Calculated properties

| Compound | Symmetry | Functional | Result |
|---|---|---|---|
| ScTi4N5 | Immm | anisotropic Eliashberg theory in r²SCAN | superconducting temperature by anisotropic Eliashberg theory in r2SCAN, with any correction for spin-orbit coupling 8.9 K |
| La₂ZrTiO₄N₂ | Pc, no. 7 | r2SCAN | bulk modulus 170 GPa |
| CrB₄ (chromium tetraboride) | Immm, no. 71 | r2SCAN | shear modulus 274 GPa; Young's modulus 623 GPa |
| ScAl5N5 | P3m1 | r2SCAN | width of the hyperbolic range of photon energy 0.01 eV; chroma C* 9; lightness L* 48; redness a* -9; yellowness b* 1; least plasma energy over polarisations 0.00 eV |